We ran ωB97M-V/SMD//B3LYP-D4 on the TS3 structure on the aqueous-phase pathway for Si–N scission of SiF3-N(CH3)2 (a molecular model of SiCN) by the OH⁻ anion (3 further explicit waters, etchant at 1 mol/L, associative path; at this point: 2 H transfers) and found that its bond order (Wiberg) of the Si–N linkage to the departing fragment is 0.43, its net atomic charge of the silicon centre from intrinsic atomic orbitals is 1.98 e and its leaving N atom charge (IAO) is -0.49 e.
When the gas-phase ion-pair formation e⁻ + SiCl3(NMe2) → SiCl3⁻ + NMe2⁺ (rearranged) + e⁻ is calculated with CCSD(T)//ωB97X-D3(BJ) (remark: not checked against measurements), the thermodynamic energy threshold E_thr at 0 K is 7.07 eV.
We ran DFT (r2SCAN) on a Zn atom (bonded to 4 O; 4.00 Å from the defect) at an O vacancy holding one H (charge +1; as H on metal; the missing O was bonded to 2 In, 1 Ga and 1 Zn; nearest metals Ga at 1.8 Å, Zn at 2.1 Å, In at 2.2 Å, In at 2.5 Å and In at 3.4 Å) in amorphous In-Ga-Zn oxide (In:Ga:Zn = 3:2:1) (remark: such values missed their lab check; a learned potential made the glass) and found that its ⁶⁷Zn quadrupole coupling constant (C_Q) is 21.8 MHz and its asymmetry parameter η of the electric field gradient tensor is 0.17.
We ran r²SCAN with a full core hole on an O atom (neighbours Ga at 1.91 Å (which has 5 O), Ga at 2.02 Å (4 O), In at 2.32 Å (6 O), In at 2.35 Å (6 O); 1.75 Å from the defect) at an O vacancy (charge +2; the missing O was bonded to 3 Ga; nearest metals Ga at 1.6 Å, Ga at 2.3 Å, Ga at 3.0 Å, Ga at 3.2 Å and Ga at 3.3 Å) in amorphous In-Ga-Zn oxide (In:Ga:Zn = 1:4:1) (1 eV broadening, energy scale calibrated to ZnO's measured peak) (remark: not checked against measurements; a learned potential made the glass; includes a lasting rearrangement of the glass) and found that its O K-edge absorption intensity at the top of peak 1 of 5 (as a cross section) is 1.13 Mb, its peak absorption cross section at the oxygen K edge (2nd peak out of 5) is 0.89 Mb, its O K-edge XANES peak cross-section (peak 3 of 5) is 0.60 Mb, its oxygen K-edge X-ray absorption cross section at peak 4 of 5 is 0.68 Mb and its oxygen K-edge X-ray absorption cross section at peak 5 of 5 is 0.42 Mb.
When an O atom (bonded to 1 In and 3 Zn; 2.96 Å from the defect) at interstitial H (charge -1; as H on metal; nearest metals Zn at 1.6 Å, Zn at 1.9 Å, In at 2.2 Å, Zn at 3.0 Å and Zn at 3.1 Å) in amorphous oxide of In and Zn in the atomic ratio 1:3 is calculated with HSE06 on r²SCAN geometries (remark: such values missed their lab check; a learned potential made the glass; usually not the lowest form at this charge), the ¹⁷O quadrupolar coupling constant C_Q is -4.17 MHz.
When the point defect Ru_Ti in rutile (TiO2) (net magnetization 1 μB (q = -1), 0 μB (q = -2)) is calculated with DD-r²SCAN (remark: depends on the cell's size; the host also self-traps holes; such barriers missed their lab check, and real ones can be far lower), the classical hole capture barrier at charge -2 from the configuration coordinate diagram is 2.23 eV.
We ran ωB97M-V//r²SCAN+rVV10 on the reaction Zr(acac)3* + F* → Zr vacancy + ZrF(acac)3(g) at a top Zr atom (originally bonded to 6 F) on a-ZrF4 (cell area 1.39 nm²) (remark: not checked against measurements; a state may be metastable; crowded by its periodic images; one site of one small amorphous model) and found that its etch product desorption energy is 3.40 eV.
When the splitting of surface-bound Si2H6 into 2 surface-bound SiH3 fragments on molybdenum(321) with a pre-existing fluorine coverage of 10.8 atoms per nm² (A = 1.11 nm²) is calculated with r²SCAN+rVV10//rev-vdW-DF2 (remark: not checked against measurements; an adsorbate has partly split; an adsorbed state may be short-lived; it may split as it lands; the layer rearranges into a higher form than its reference, and a lower one may exist), the reaction energy E_rxn, non-interacting separate adsorbates is -0.40 eV.
We ran DFT (r2SCAN) on a nearest-neighbor Re_Mo–P_S pair in 2H-MoS2 (P63/mmc) (2H stacking, cell parameters taken from experiment, defect charge 0) (remark: such values missed their lab check, which had only other elements) and found that its initial-state Mo 3d core-level binding-energy shift relative to the perfect crystal, averaged over 2 atoms 4.1 Å from the defect center is 0.10 eV.
When a V_O–2H complex in amorphous InGaZnO4 (quench rate 3 K/ps) (mean across sites) is calculated with DD-PBE0 + transition-state theory with r²SCAN prefactors (remark: a learned potential made the glass; not checked against measurements; in r2SCAN it would probably ionise first at some sites), the log10(rate/s⁻¹) at T = 100 °C, metal-bound H hopping to another metal by the lowest-barrier path, charge 0 is 3.5.
We ran optB86b-vdW on the bilayer with ZrSe2 below and SnSSe above, AbC BaC stacking, SnSSe layered Se-Sn-S from the bottom (stacking order: bottom → top, anions: uppercase, in-plane lattices: strained to match) (remark: not checked against measurements; sensitive to the choice of valence shells) and found that its stacking energy ΔE_stack relative to the AbC AcB registry is 18.90 meV per unit cell and its interlayer distance between facing atomic planes is 3.114 Å.
We ran r²SCAN+rVV10 on the reaction ZrCl4 → ZrCl3* + Cl* (dissociative adsorption) on bare β-Si3N4(0001) (simulation cell of area 1.50 nm²) (remark: not checked against measurements) and found that its adsorption energy E_ads of the reactant (negative = exothermic) is -5.96 eV and its reaction energy from separated reactants to product at the most stable site found is -6.31 eV.
When a substitutional Gd impurity at the Ge site in ordered GeSe0.75S0.25 (P-1, No. 2) (ordered alloy, Wyckoff position 2i with 1 S and 2 Se neighbors at an average distance of 2.53 Å) is calculated with r²SCAN+rVV10 with HSE06 band edges (remark: a further charge may be stable; this method missed its lab check), the highest stable charge state is 1 e and the q_min (lowest stable charge state) is 0.00 e.
When Sc diffusion in the Ru bulk is calculated with DFT (PBEsol) (remark: the same calculation in r2SCAN missed its lab check), the Em(Sc_Ru–V_Ru) is 2.40 eV.
We ran ωB97M-V/SMD//B3LYP-D4 on the reaction HF + SiF3(SiH2F) → SiH3F + SiF4 in aqueous solution (undissociated species, c = 1 mol/L, pure H2O as implicit solvent only) (remark: checked against only a few measurements; the continuum hydrates HF too weakly) and found that its ΔG_rxn at 25 °C is -148.4 kJ mol⁻¹ and its ΔrE (electronic) is -142.3 kJ mol⁻¹.
When the point defect Cu_Hf in hafnon (HfSiO4) (charge 0, spin 3/2, about Cs symmetry, nucleus: Hf with 8 O at 2.08 to 2.27 Å, 3.85 Å from the atom with the most spin) is calculated with hybrid DFT (HSE06) (remark: a lower, rearranged state exists; the ground state is unsure), the ∫(ρ↑ − ρ↓) dV over the atom's Voronoi cell is -0.009 electrons and the Nd↑ − Nd↓ in the atom's PAW sphere is -0.009 electrons.